First-principles data

Compound, Space group, System, Functional, Remark, Result
interstitial O near the interface of Al2O3 on cation-terminated In0.5Ga0.5As(001), -, "6.0 Å into the In0.5Ga0.5As from interface 2, the lower cation-terminated (001) face of In0.5Ga0.5As against Al2O3, bonded to 1 As + 1 Ga + 1 In at charge +2, bonded to 2 Ga + 2 In at charge -2, Fermi level at the VBM of In0.5Ga0.5As, against O2 molecules", HISS, one site in one model; its depth differs with its charge; not checked against measurements, formation energy of the defect with charge q = +2 -1.59 eV; formation energy of the defect with charge q = +1 -1.22 eV; formation energy of the defect with charge q = -2 1.40 eV
Ni(CH3CH(CH2)CH3)Cl adsorbed on Al-terminated Ni2Al3(10-11), -, -, r²SCAN+rVV10//rev-vdW-DF2, the same calculation in rev-vdW-DF2 missed its lab check, "formation energy referenced to solid Ni and gas-phase CH4, HCl and H2 -0.20 eV"
cyclo[C(CH3)CH(SiI2)CHCHCH] adsorbed on Sc/Si-terminated ScSi(010) (axes c < a < b), -, -, r²SCAN+rVV10//rev-vdW-DF2, "the same calculation in rev-vdW-DF2 missed its lab check; some starts fell apart, so it may be short-lived", "ΔE_form (ref. CH4(g), SiH4(g), HI(g), H2(g)) 2.80 eV"
Ga on Al's site near the interface of amorphous Al2O3 on amorphous In3GaZn2O8, -, "1.7 Å into the amorphous Al2O3 from interface 1, at a site bonded to 4 O, Fermi level at the VBM of amorphous In3GaZn2O8, against α-Ga and fcc Al", HISS, one site in one model; a hybrid's energy for a metal is a doubtful reference; not checked against measurements, formation energy of the defect with charge q = 0 3.06 eV
Ti(CH3)Cl adsorbed on Al-terminated Al3Ti(110) precovered with 5.7 Al(CH3) per nm², -, 1.4 nm² cell, optB88-vdW//rev-vdW-DF2, the same calculation in rev-vdW-DF2 missed its lab check on clean surfaces; the layer has a lower arrangement that the search missed; the search may have missed a lower arrangement of the layer, "formation energy referenced to solid Ti and gas-phase CH4, HCl and H2 -1.64 eV; ΔE_ads relative to the clean surface (positive = weaker adsorption) 0.02 eV"
interstitial hydrogen near the interface of amorphous SiO2 on (-201) β-Ga2O3, -, "5.2 Å into the β-Ga2O3 from interface 1, bonded to 1 O at charge +1, bonded to 1 Ga at charge -1, Fermi level at the VBM of β-Ga2O3, against H2 molecules", HISS, "one site in one model; the H stays a proton, with its electrons on the stack's own atoms; not checked against measurements", formation energy of the defect with charge q = 0 1.98 eV
titanium disilicide, No. 63, "neutral Si monovacancy (VSi), element-rich limits at μi = μi(pure element) or where a vacancy formation energy reaches zero, other compounds neglected", r2SCAN meta-GGA, not checked against measurements, formation energy under Ti-rich conditions 0.00 eV; formation energy under Si-rich conditions 0.71 eV
HCOO adsorbed on PF3-precovered Rh(111) with 3.0 PF3 per nm², -, surface cell area 1.01 nm², RPBE//rev-vdW-DF2, the same calculation in rev-vdW-DF2 missed its lab check on clean surfaces, "ΔE_form with H2O, CH4 and H2 gases as the energy reference 2.09 eV; ΔE_ads relative to the clean surface (positive = weaker adsorption) 0.08 eV"
interstitial O atom near the interface of a HfO2 layer on Si(001), -, "0.7 Å into the Si from interface 1, the upper (001) face of Si against HfO2, bonded to 2 Hf + 1 Si at charge 0, bonded to 3 Hf at charge -2, Fermi level at the VBM of Si, against O2 molecules", r2SCAN meta-GGA, one site in one model; the defect moves or rebonds away from this site; not checked against measurements, formation energy of the defect with charge q = 0 -4.16 eV
O_i near the SiO2/Si-strained Si0.75Ge0.25(001) interface, -, "1.2 Å into the Si0.75Ge0.25 from interface 2, bonded to 2 Si at charge 0, Fermi level at the VBM of Si0.75Ge0.25, against O2 molecules", HISS, one site in one model; not checked against measurements, formation energy of the defect with charge q = 0 -3.88 eV
an O vacancy near the interface of amorphous La2O3 on amorphous HfO2, -, "5.8 Å into the amorphous La2O3 from interface 2, at a site bonded to 4 La, Fermi level at the VBM of amorphous La2O3, against O2 molecules", HSE06 hybrid DFT, one site in one model; a lower electronic state wasn't relaxed; includes a wider rearrangement of the stack; not converged with the cell's size; not checked against measurements, formation energy of the defect with charge q = 0 6.14 eV
interstitial O near the interface of amorphous HfO2 on amorphous Al2O3, -, "1.7 Å into the amorphous Al2O3 from interface 1, bonded to 2 Al + 1 Hf at charge +2, bonded to 3 Al at charge -2, Fermi level at the VBM of amorphous HfO2, against O2 molecules", HISS, one site in one model; the defect moves or rebonds away from this site; its depth differs with its charge; not checked against measurements, formation energy of the defect with charge q = +1 -0.83 eV
Al/Ru-terminated RuAl(110) surface with adsorbed Al(CH3CH(CH2)CH3)3F, -, -, rev-vdW-DF2, this method missed its lab check, "formation energy referenced to solid Al and gas-phase CH4, HF and H2 4.51 eV"
nitrogen vacancy (V_N) in the vicinity of the SiO2/GaN(1-100) interface, -, "1.7 Å into the GaN from interface 1, at a site bonded to 4 Ga, Fermi level at the VBM of GaN, against N2 molecules", HISS, one site in one model; the defect moves or rebonds away from this site; its rebonding leaves an atom further out short of a bond; not checked against measurements, formation energy of the defect with charge q = +2 -0.99 eV
"N-doped amorphous Ga-Zn-O (one N_O, Ga:Zn = 1:1)", -, "O site, pre-defect bonds 1.85/1.89 Å to Ga and 1.97 Å to Zn, EF = EC, vs. ½N2 and ½O2", r2SCAN meta-GGA, "a learned potential made the glass; not checked against measurements, and a related check on crystals missed; a single hole may be bound too weakly; one site in one model", formation energy at charge 0 4.55 eV
Al(CH3)2 adsorbate on gamma-TiAl(110) (Al termination) precovered with Cl at 8.8 nm⁻², -, surface cell area 1.37 nm², rev-vdW-DF2, this method missed its lab check on clean surfaces; the surface itself rearranges; the layer rearranges into a lower form than its reference; the search may have missed a lower arrangement of the layer; may include a further rebuilding of the surface; the layer is metastable, "E_form (ref. Al(s), CH4(g), H2(g)) 0.60 eV"
substitutional In on an Hf site near the amorphous HfO2/amorphous InGaZn4O7 interface, -, "interface 2, 2.0 Å into amorphous HfO2, O coordination 8, Fermi energy at the top of the a-InGaZn4O7 valence band, referenced to tetragonal In and hcp Hf", HISS, one site in one model; not converged with the cell's size; a hybrid's energy for a metal is a doubtful reference; not checked against measurements, formation energy of the defect with charge q = -1 9.72 eV
interstitial H near the interface of Al2O3 on In-terminated InAs(001), -, "2.0 Å into the InAs from interface 2, the lower cation-terminated (001) face of InAs against Al2O3, bonded to 1 As at charge +1, bonded to 1 In at charge -1, Fermi level at the VBM of InAs, against H2 molecules", HISS, one site in one model; includes a wider rearrangement of the stack; not converged with the cell's size; not checked against measurements, formation energy of the defect with charge q = +1 -0.93 eV
NbSi2, P6222, "neutral Si vacancy, rich limits set by the pure elements or spontaneous vacancies, ignoring other compounds", RPBE on r²SCAN geometries, not checked against measurements, formation energy under Nb-rich conditions 1.50 eV; formation energy under Si-rich conditions 2.29 eV
Ti(CH3CH(CH3)OH)(NH2)/TiN(100) (N/Ti-terminated), -, -, r²SCAN+rVV10//rev-vdW-DF2, "the same calculation in rev-vdW-DF2 missed its lab check; some starts fell apart, so it may be short-lived", "energy of formation from Ti(s), CH4(g), H2O(g), NH3(g) and H2(g) 1.41 eV"
interstitial oxygen in amorphous indium gallium zinc oxide (In:Ga:Zn = 4:2:3), -, "at a site where it rests at charge 0 as a peroxide ion, with O bonded to In at 2.12 Å, In at 2.20 Å, In at 2.55 Å, and O bonded to Zn at 1.94 Å, In at 2.18 Å, Ga at 2.23 Å, Fermi level at the conduction band minimum, against ½O2", HSE06 (relaxed in HSE06), "a learned potential made the glass; not checked against measurements, and a related check on crystals missed; one site in one model; includes a lasting rearrangement of the glass", formation energy at charge -1 0.31 eV
substitutional Ga on the Si site near the interface of SiO2 on the polar faces of Al0.25Ga0.75N, -, "1.8 Å into the amorphous SiO2 from interface 1, the metal face, (0001), of Al0.25Ga0.75N against SiO2, at a site bonded to 4 O, Fermi level at the VBM of Al0.25Ga0.75N, against α-Ga and Si", r2SCAN meta-GGA, one site in one model; not checked against measurements, formation energy of the defect with charge q = +1 5.08 eV; formation energy of the defect with charge q = 0 5.05 eV; formation energy of the defect with charge q = -1 5.56 eV
Ru(CH3NC(CH3)NCH2)(Me-amd) adsorbed on Ru(10-15), -, "Me-amd: N,N'-dimethylacetamidinate", rev-vdW-DF2, this method missed its lab check, "formation energy referenced to solid Ru and gas-phase CH4, NH3 and H2 5.29 eV"
"H* on I-precovered, Si-terminated tetragonal MoSi2(112) (5.6 I/nm²)", -, surface cell area 1.24 nm², RPBE//rev-vdW-DF2, the same calculation in rev-vdW-DF2 missed its lab check on clean surfaces; the surface itself rearranges; the search may have missed a lower arrangement of the layer, formation energy E_f with respect to gaseous H2 -0.05 eV; ΔE_ads relative to the clean surface (positive = weaker adsorption) 0.43 eV